DFT results

MgSnPAs (space group No. 9) by MGGAC => electron band mass 0.18 mₑ
Mg2CdI6 (space group No. 12) by LDA => electron band mass 0.57 mₑ
MgBePH (space group No. 156) by TASK => electron band mass 0.36 mₑ
ordered CdS0.2Se0.8 (space group No. 119) by r2SCAN => electron band mass 0.10 mₑ
YScNb2O8 (space group No. 82) by r2SCAN+D3(BJ)-ATM => electron band mass 3.25 mₑ
AuAlSeTe (space group No. 24) by r2SCAN => electron band mass 0.09 mₑ
ordered Cd0.6Zn0.4Se0.6S0.2Te0.2 (space group No. 8) by optB88-vdW (remark: doubtful: the gap is so narrow that the bands may be inverted) => electron band mass 0.05 mₑ
ordered Sc0.2In0.6Al0.2N (space group No. 160) by r2SCAN => electron band mass 0.16 mₑ